1. hexagonal ZrWGe₄ (space group P6₄22): r2SCAN volume 16.4 Å³ per atom
2. orthorhombic IrSiP (space group Pmn2₁): r2SCAN volume 15.2 Å³ per atom